Simulation summary

* Pd at the Rh(111)/α-Al$_{2}$O$_{3}$(0001) coincidence interface with Al-terminated α-Al$_{2}$O$_{3}$, 1 solute per 0.75 nm², 3:1 surface unit cell match, twist angle 30°, Al$_{2}$O$_{3}$ strain -2.2% and -2.2%: PBEsol (remark: the same calculation in r2SCAN missed its lab check; an idealized interface, with no sites tried inside the Al2O3; the cell's two interfaces act on each other across the thin layer) Rice-Wang change in the work of separation per solute atom (negative if embrittling) (solute on the Rh fracture surface) -0.24 eV